Simulation summary

According to r²SCAN, Al4 Y1 in Imma has an E_form of -0.36 eV atom⁻¹.
According to r²SCAN, H1 Si18 W9 in I-4m2 (no spin) has an E_form of -0.20 eV atom⁻¹.
At the r2SCAN+rVV10 level, Li4CdZnIn4Se4S6 in P21/m shows an E_form of -1.00 eV atom⁻¹.
According to r²SCAN, Ga1 K1 Po2 in I4/mcm has an E_form of -0.66 eV atom⁻¹.